First-principles data

Chlorine replacing sulfur (site 1 of 7) in ordered NbMoS3.5Se0.5 (space group P3m1) (1 in 21) was studied in BEEF-vdW, where its mean density of states in a window of roughly ±0.4 eV centred on E_F equals 0.348 states/eV per atom.

Within SOGGA, a (11-20)-oriented Ga4NP2Sb surface (space group P3m1) (5.7 Å film) is found to have a calculated band-gap energy of 0.67 eV.

Within WC, a (10-11) surface slab of LaZn2As2 (about 10 Å thick (on the ordered crystal's own axes), with Li for the outermost Zn) is found to have a calculated band-gap energy of 0.00 eV.

Within PET-OMat-S (machine-learned potential), a neutral Zn vacancy in TaPd6Zn (space group P4/mmm) (32-atom cell, from the pure elements) is found to have a ΔE_f of 2.43 eV.

Within PBEsol+DMFT, WIrRh3Ni3 (space group P-4m2) is found to have a largest lasting magnetic moment of any d shell in the paramagnetic regime of 0.190 Bohr magnetons, a largest instantaneous d-shell magnetic moment of 1.262 Bohr magnetons and a quasiparticle mass renormalization of 1.313.

A neutral yttrium monovacancy (site 1 of 2) in Y2H2ClI3 (space group P3m1) (32-atom cell) was studied in r2SCAN+D3(BJ) (remark: doubtful: the moment doesn't fit the electron count, so bands are partly filled on this k-mesh), where its calculated max. energy gap near E_F equals 3.080 eV and its calculated highest occupied to lowest unoccupied eigenvalue gap equals 0.000 eV.

Within DD-PBE0, indium replacing gallium (site 4 of 5) in Ga5AlNP5 (space group Pm) (1 in 10) is found to have a calculated max. energy gap near E_F of 0.832 eV and a calculated highest occupied to lowest unoccupied eigenvalue gap of 0.832 eV.

A neutral boron antisite on the phosphorus site in BaIr2BP (space group I4mm) (25-atom cell) was studied in r²SCAN, where its avg. 1NN radial relaxation around the defect (+ outward, − inward) equals -0.004 Å and its largest displacement magnitude among host-lattice atoms equals 0.066 Å.

Within HSE06+D3(BJ), Cl substituting for Se (site 2 of 4) in Ta2WMoSe8 (space group P-6m2) (1 in 32) (remark: doubtful: the cell isn't fully relaxed) is found to have a mean density of states in a window of roughly ±0.4 eV centred on E_F of 0.282 states/eV per atom.

Within r²SCAN, TiAu9 (space group C2/m) is found to have a mean density of states in a window of roughly ±0.4 eV centred on E_F of 0.433 states/eV per atom.

a (100)-oriented WP2 surface (space group Cmc21) (7.9 Å film) was studied in HISS (remark: doubtful: it includes the strain energy of another functional's geometry), where its γ_surf equals 2.93 J/m^2.

AgZnCdTlS4 (space group I-4) was studied in WC, where its directionally averaged hole effective mass (harmonic mean) equals 0.155 m₀.

Manganese replacing aluminum (next to 1 C and 3 N) in Al8C3N4 (space group R-3m) (1 in 24) was studied in PBEsol, where its substitution energy equals 2.76 eV.

Within r²SCAN, NaTi15Al8N8 (space group P3m1) is found to have a unit-cell parameter a of 5.989 Å and a unit-cell parameter c of 13.67 Å.

KCNSe (space group Pbcm) was studied in r²SCAN, where its formation energy equals -0.45 eV/atom.

Within HSE06, Cd2ZnSe3 (space group Cmc21) is found to have a unit-cell parameter a of 4.221 Å, a unit cell dimension b of 22.14 Å, a unit-cell parameter c of 6.916 Å, a density ρ of 5.416 g/cm3, an avg. NN distance r_NN of 2.562 Å and a shortest nearest-neighbor distance of 2.468 Å.